compound & symmetry & functional & remark & ΔH_mix relative to Ti3Sn (Pm-3m) and Zr3Sn (Pm-3m) [meV atom⁻¹] \\
\hline
ZrTi5Sn2 & I4/mmm & DFT (r2SCAN) & doubtful: the cell and its end members may not have kept one structure & 21.99 \\
tetragonal Zr2TiSn & P4/mmm, #123 & SevenNet-l3i5 (machine-learned potential) & doubtful: the cell and its end members may not have kept one structure & 20.18 \\